First-principles data

| formula | space group | system | method | remark | substitution energy [eV] |
|---|---|---|---|---|---|
| Ta3WO6 | R3 | Hf substituting for Ta (site 3 of 3), 1 in 12 | r2SCAN+rVV10+SOC | doubtful: the cells may differ in a second way, such as a distortion that only some of them made, so their differences needn't come from the stated change | -2.55 |
| tetragonal Rb2MgMnF6 | P4/mmm | point defect Ca_Mg, 1 in 4 | r2SCAN+rVV10 | not the ground state | -0.81 |
| monoclinic Cu2HgSiSeTe3 | Cm | point defect Cd_Hg, 1 in 4 | DFT-LDA | doubtful: it includes the strain energy of another functional's geometry | -0.45 |
| cubic HfIr2Zn | Fm-3m | point defect Ga_Zn, 1 in 8 | SOGGA | doubtful | -0.21 |
| Y8GeTe3Se3 | R-3m | S substituting for Te, 1 in 6 | MACE-MPA-0 (machine-learned potential) | - | -1.07 |
| TiMo3Se7Te | P1 | Cl substituting for Se (site 3 of 7), 1 in 14 | r2SCAN+rVV10+SOC | doubtful: it includes the strain energy of another functional's geometry | -0.02 |
| trigonal ordered Hf0.5Ti1.5CSe | P3m1 | point defect N_C (next to 3 Hf and 3 Ti), 1 in 8 | TM | doubtful: it includes the strain energy of another functional's geometry | -1.23 |
| WPO5 | C2/c | Cl substituting for O (site 2 of 3), 1 in 20 | HSE06 hybrid DFT | - | 3.73 |
| geikielite (MgTiO3) | R-3 | point defect Te_Mg, 1 in 8 | DFT (PBEsol) | - | 7.97 |
| rhombohedral Cu2CoTi3S8 | R-3m | point defect Br_S (next to 1 Cu and 3 Ti), 1 in 16 | DFT (PBEsol) | - | 0.43 |
| monoclinic BaSe3 | Pc | point defect Bi_Se (site 3 of 3), 1 in 24 | HSE06 hybrid DFT | doubtful: it includes the strain energy of another functional's geometry | 1.35 |
| rhombohedral La2PtAl3 | R-3m | point defect Sn_Al, 1 in 12 | r2SCAN+SOC | - | -0.01 |
| trigonal HfZr2S4Se2 | P3m1 | point defect Lu_Hf, 1 in 4 | HSE06+D3(BJ) | doubtful: it includes the strain energy of another functional's geometry | 0.51 |
| hexagonal GeSb4Te7 | P-3m1 | Cd substituting for Sb (site 1 of 2), 1 in 16 | r2SCAN+SOC | doubtful: it includes the strain energy of another functional's geometry | -0.47 |
| AgNCO | P21/m | As substituting for O, 1 in 8 | optB86b-vdW | doubtful: it includes the strain energy of another functional's geometry | 1.91 |
| trigonal In6NP4As | P3m1 | point defect Ge_In (site 2 of 6), 1 in 18 | DFT-LDA | doubtful: it includes the strain energy of another functional's geometry | 0.72 |
| chalcopyrite MgSiP2 | - | point defect Ge_P, 1 in 20 | r2SCAN meta-GGA | - | 2.03 |
| hexagonal ScAgSn | P63mc | point defect Sb_Sn, 1 in 12 | WC | doubtful: it includes the strain energy of another functional's geometry | 0.00 |
| C38-type MnAlGe | - | vanadium on the Mn site, 1 in 8 | PET-OMat-S (machine-learned potential) | - | 0.19 |
| tetragonal Y2Sn3Sb | I41/amd | point defect Al_Sn (12-fold site), 1 in 12 | DFT (PBEsol) | - | 0.67 |
| monoclinic NaTlCdTe2 | C2/m | point defect Li_Cd, 1 in 6 | MACE-MPA-0 (machine-learned potential) | - | -0.55 |
| tetragonal Pt2AgGa | P4/mmm | point defect Al_Ga, 1 in 8 | r2SCAN+SOC | - | -1.08 |
| cubic Cr23C6 | Fm-3m | point defect B_C, 1 in 6 | HSE06 hybrid DFT | doubtful: it includes the strain energy of another functional's geometry | -0.35 |
| tetragonal TiAu8 | I4/mmm | point defect Pt_Au (next to 11 Au and 1 Ti), 1 in 24 | optB88-vdW | doubtful: it includes the strain energy of another functional's geometry | -0.22 |
| Sn2Ge3 | C2/m | In substituting for Ge (site 2 of 3), 1 in 18 | HSE06 hybrid DFT | doubtful: it includes the strain energy of another functional's geometry | 0.20 |
| NbW4Mo | C2/m | Ta substituting for W (next to 2 Mo, 1 Nb and 5 W), 1 in 24 | MACE-MPA-0 (machine-learned potential) | - | -0.33 |
| tetragonal Nb6VPd | I4/mmm | point defect Ni_Pd, 1 in 4 | r2SCAN meta-GGA | - | 0.49 |
| orthorhombic Ca2Pt3PdSi4 | C222 | point defect Sb_Si (site 2 of 3), 1 in 12 | DFT (PBEsol) | - | 1.22 |
| monoclinic Nb4W2C5 | C2 | point defect P_C (site 4 of 5), 1 in 15 | DFT (PBEsol) | - | 1.61 |
| monoclinic Ti2Mo3Si3 | C2/c | point defect Ag_Ti, 1 in 8 | r2SCAN+rVV10 | doubtful: it includes the strain energy of another functional's geometry | 2.84 |
| trigonal In5GaP5As | P3m1 | point defect Ge_P (site 4 of 5), 1 in 20 | MACE-MPA-0 (machine-learned potential) | - | 0.86 |
| hexagonal ZrSSe | P63mc | point defect Cl_S, 1 in 8 | rVV10 | - | -0.22 |